Simulation summary

first intermediate on the O–O-bond-retaining H2O2 route for aqueous cleavage of the Sc–O bond of Sc(OH)2(H2O)–OSc(OH)2(H2O) (cluster model of Sc2O3), 3 further explicit waters, etchant at 1 mol/L, a path on which the metal first binds the new group; at this point: with the bond whole and a new group other than water on the metal
functional: ωB97M-V/SMD//B3LYP-D4
Sc-O Wiberg bond order (bond to the leaving group): 0.46
intrinsic atomic orbital charge on the central Sc: 1.32 e
intrinsic atomic orbital charge on the leaving O: -0.82 e